Calculated properties

Calculations on wurtzite AlN doped with 16.7% Ga on the cation sites (stress-free, one quasi-random Al40Ga8N48 cell, single domain) with LDA (remark: the same calculation in r2SCAN+rVV10 missed its lab check) yield a d33 of 5.0 pm/V, a d31 of -2.2 pm/V, a d15 of -3.3 pm/V and a clamped-film piezoelectric coefficient d33,f along c of 3.77 pm/V.
Calculations on niobium tin carbide MAX phase (r2SCAN structure) with r2SCAN with spin–orbit coupling yield a Sharvin conductance per unit area through the (0001) plane of 0.446 ×10¹⁵ S/m², a Sharvin conductance per unit area through the (10-10) plane of 0.716 ×10¹⁵ S/m², a Sharvin conductance per unit area through the (11-20) plane of 0.703 ×10¹⁵ S/m² and a Sharvin conductance per unit area through the (10-11) plane of 0.709 ×10¹⁵ S/m².
With LDA, we obtain for layered hexagonal AlN (constrained planar) with 8.33% of the cations replaced by La in complete columns along the c axis (stress-free, Al44La4N48 cell) (remark: not checked against measurements) an energy relative to the wurtzite-type (B4) structure of 251.1 meV per formula unit.
Calculations on columbium (space group Im-3m) (in tension along [100], other stresses relaxed) with PBEsol (remark: past the first instability in r2SCAN) yield a true tensile stress at 7.5% strain of 11.6 GPa, a true tensile stress at 10% strain of 14.7 GPa, a true tensile stress at 12.5% strain of 16.9 GPa, a true tensile stress at 15% strain of 18.4 GPa, a true tensile stress at 17.5% strain of 19.2 GPa and a true tensile stress at 18.8% strain of 18.9 GPa.
With RPBE on r2SCAN geometries, we obtain for vacancy-assisted Na migration in elemental tantalum (space group Im-3m) (on Ta's site, paired with a vacancy of Ta) (remark: the same calculation in r2SCAN missed its lab check on differences between solutes) a diffusion activation energy at the equilibrium vacancy concentration of 3.20 eV and an activation energy for diffusion with a frozen-in vacancy concentration of 0.25 eV.
Calculations on F* on clean W(110) (coverage 0.88 per nm²) with rev-vdW-DF2 (remark: the same calculation in r2SCAN+rVV10 missed its lab check) yield a binding energy to the surface (negative if bound) of -5.08 eV and an adsorption energy with respect to 1/2 F2(g) of -3.90 eV.
Calculations on polar Pca2₁ HfO2 with cation-site fractions of 6.25% Ca and 6.25% Mo (stress-free, one quasi-random Hf28Ca2Mo2O64 cell) with PBEsol (remark: not checked against measurements) yield a cell length a of 5.234 Å, a b lattice parameter of 5.027 Å and a unit-cell dimension along the c axis of 5.055 Å.
Calculations on gaseous Mo(NtBu)(NMe2)⁻ (triplet, anion of: (tert-butylimido)(dimethylamido)molybdenum) with r2SCAN-D4//ωB97X-D3(BJ) (remark: the singlet is spin-contaminated, so the true gap is probably about twice this) yield a singlet–triplet electronic energy gap (E_S − E_T) of 0.07 eV.
Calculations on NaCl-type GaN with 4.17% Li and 8.33% Zr substitution on the cation sublattice (stress-free, one quasi-random Ga42Zr4Li2N48 cell) with HSE06 on r2SCAN+rVV10 geometries (remark: the same calculation in r2SCAN+rVV10 missed its lab check) yield an energy relative to the wurtzite-type (B4) structure of 727.4 meV per formula unit.
With r2SCAN, we obtain for a Zn atom (bonded to 4 O; 3.79 Å from the defect) at an O vacancy (charge 0; the missing O was bonded to 2 In and 1 Ga; nearest metals In at 1.7 Å, In at 1.8 Å, Ga at 2.4 Å, Ga at 3.5 Å and In at 3.7 Å) in InGaZnO4 quenched into the amorphous state at 270 K ps⁻¹ (remark: not checked against measurements; a learned potential made the glass; includes a lasting rearrangement of the glass; with the core hole its sign may differ) an initial-state Zn 1s core-level shift (CLS) from the mean Zn binding energy in the defect-free film of -0.02 eV and a Zn 1s binding energy shift without final-state effects, relative to the same atom in the absence of the defect of -0.05 eV.
With optB88-vdW//rev-vdW-DF2, we obtain for adsorbed NH2NH on Mo(110) with preadsorbed O at 10.7 atoms/nm² (1.12 nm² cell) (remark: the same calculation in rev-vdW-DF2 missed its lab check on clean surfaces; the layer has a lower arrangement that the search missed) a formation energy w.r.t. NH3(g) + H2(g) of -0.38 eV and an adsorption energy difference from the bare surface (positive if weaker) of 0.02 eV.
Measurements on Ge (Fd-3m) find a defect level above the valence band of 0.34 eV (for Fe, acceptor, lower of two levels) and a defect level below the conduction band of 0.3 eV (for Fe, acceptor). With r2SCAN, we obtain for Fe on a lattice site in alpha-germanium (net spin 2 μB at charge 0 and 3 μB at charge -1, in a metastable form at charge -1) (remark: the spin is unsure; may be a broken-symmetry spin state; a lower electronic state was found; depends on the cell's size; this method missed its lab check) a (0/-) acceptor level above the valence band of 0.15 eV and a (0/-) acceptor level below the conduction band of 0.30 eV.
Calculations on the reaction Ti(NMe2)4 → Ti(NMe2)3* + NMe2* (Ti(NMe2)4 = tetrakis(dimethylamido)titanium) on amorphous TiO2 film surface with an areal OH density of 4.1/nm² (1.46 nm² cell, gas at 10 Pa) with transition-state theory on r2SCAN+rVV10 (remark: this method missed its lab check on sticking probabilities; a higher saddle may lie on the way; one patch of a glass that a learned potential made; the product can fall back, so it assumes a further step that takes 1 s; with estimated vibrations) yield a log10(r_net / s⁻¹) per site at 150 °C, competing reactions neglected of -0.9, a log10(r_net / s⁻¹) per site at 250 °C, competing reactions neglected of -3.8, a log10(r_net / s⁻¹) per site at 350 °C, competing reactions neglected of -6.4 and a log10(r_net / s⁻¹) per site at 450 °C, competing reactions neglected of -8.3.
With ωB97M-V/SMD//B3LYP-D4 with 12 explicit outer waters and a learned potential's vibrations, we obtain for the aqueous conversion of [ScF(H2O)5]²⁺ (octahedral, singlet) to [ScF(H2O)6]²⁺ (pentagonal bipyramidal, singlet) (balanced by liquid water) (remark: not checked against measurements; unsure by about 10 kJ/mol) a standard Gibbs energy difference (products − reactants) at 25 °C of 3.0 kJ/mol.
Calculations on oxygen vacancy with incorporated sulfur near the interface of amorphous SiO2 on amorphous InGaZnO4, model 2 (1.7 Å into the amorphous SiO2 from interface 1) with HSE06 (remark: one site in one model; a nearby site is lower; a lower state of another sort isn't counted; includes a wider rearrangement of the stack; not checked against measurements) yield a S binding energy at fixed charge state q = +1 (free-atom reference, positive = bound) of 4.16 eV.
Calculations on a Ga atom (bonded to 3 N at 2.02 to 2.04 Å and 1 Al at 2.61 Å; 1.5 Å from the defect's centre; 0.7 Å into the Al0.25Ga0.75N from the interface at the Ga face (0001) of Al0.25Ga0.75N) at an O vacancy (charge 0; 0.8 Å into the amorphous Al2O3 from the interface at the Ga face (0001) of Al0.25Ga0.75N) in a stack of Al0.25Ga0.75N(0001)–Al2O3 interface structure with r2SCAN ΔSCF on HSE06 geometries (remark: atoms' shifts narrowly missed their lab check; one small model of the interface; the glass has partly ordered) yield a Ga 2p binding energy minus its average over interior sites of the Al0.25Ga0.75N without the defect of -0.56 eV.
Calculations on t-HfO2:Mn (P42/nmc) with 9.38% Mn on the cation sublattice and 4.69% charge-compensating V_O on the O sublattice (stress-free, one quasi-random Hf29Mn3O61 cell) with PBEsol (remark: not checked against measurements; the tetragonal cell is distorted, and is tetragonal only on average) yield a smallest of the three pseudocubic lattice parameters of 5.068 Å, a middle pseudocubic lattice parameter of 5.075 Å and a longest cell edge in the pseudocubic setting of 5.077 Å.
With PBEsol, we obtain for the band of the symmetric C-H stretch of CH2 bonded to C and N (one mode per cell) at the reacting site after the step Hf(NEtMe)4 → Hf(NEtMe)3* + NEtMe* on pristine (0001) face of beta-Si3N4 (1.5 nm² cell) (remark: not checked against measurements; the product may have lower forms; rough, from few k-points) an infrared intensity per cell, sum of the two in-plane polarizations of 63 km/mol.
Calculations on an isolated pair of neutral N and As atoms (lowest electronic state found, positive if the As end is positive) with scalar-relativistic r2SCAN yield a dipole moment μ at an interatomic distance of 0.125 Å of 1.72 D, a dipole moment μ at an interatomic distance of 0.15 Å of -4.62 D, a dipole moment μ at an interatomic distance of 0.2 Å of -3.64 D, a dipole moment μ at an interatomic distance of 0.25 Å of -2.67 D, a dipole moment μ at an interatomic distance of 0.3 Å of -2.17 D and a dipole moment μ at an interatomic distance of 0.35 Å of 2.82 D.
Calculations on the reaction TaNCl* → TaN* + Cl* on N-terminated ε-TaN(10-11) with optB88-vdW//rev-vdW-DF2 (remark: the same calculation in rev-vdW-DF2 missed its lab check) yield an activation energy from the adsorbed reactant of 0.46 eV.
Calculations on gaseous YH(NHMe)2⁺ (doublet, cation of: hydridobis(methylamido)yttrium) with ωB97X-D3(BJ) yield a zero-point energy of 3.008 eV.
With r2SCAN, we obtain for a Ga atom (bonded to 5 O; 3.51 Å from the defect) at an O vacancy holding one H (charge -1; as H on metal; the missing O was bonded to 1 In and 2 Ga; nearest metals In at 1.5 Å, Ga at 1.7 Å, Ga at 2.7 Å, Ga at 3.5 Å and In at 3.7 Å) in amorphous oxide of In and Ga in the atomic ratio 1:1 (remark: not checked against measurements; a learned potential made the glass; metals trap two of the electrons, and in HSE06 such forms are almost never as stable as charge +1; without the cell's charged background, about 0.2 eV higher per unit of positive charge; with the core hole its sign may differ) an initial-state Ga 1s core-level shift (CLS) from the mean Ga binding energy in the defect-free film of -0.02 eV and a Ga 1s binding energy shift without final-state effects, relative to the same atom in the absence of the defect of -0.16 eV.
Calculations on TiO2:Ge (rutile, 1 Ge_Ti in 8 f.u.) ((101) film clamped to the lattice of IrO2, space group P-1, the ideal rutile cell's axes) with PBEsol on r2SCAN+rVV10 geometries (remark: not checked against measurements) yield an average Born effective charge of O along the a axis of -3.04 e, a mean O BEC along b of -2.91 e and a ⟨Z*_cc⟩ of O of -3.56 e.
With r2SCAN with HSE06 band edges, we obtain for a Si interstitial defect in beta-gallium sesquioxide (with the pure elements as reservoirs) (remark: a lower state may be missing; an unsure finite-size correction; not checked against measurements) an energy of defect formation with the Fermi level at the gap centre of -2.26 eV and a most stable charge state with the Fermi level at midgap of 4 e.